Calculated properties

Y2ScAlN4 (R-3m), neutral N vacancy (next to 3 Sc and 3 Y), 32-atom cell by GGA-PBE => theoretical width of the largest electronic gap close to E_F 0.384 eV, theoretical gap between the highest occupied and lowest unoccupied levels 0.000 eV
MgZnSSe (P3m1) by GGA-PBE => theoretical width of the largest electronic gap close to E_F 1.819 eV, theoretical gap between the highest occupied and lowest unoccupied levels 1.819 eV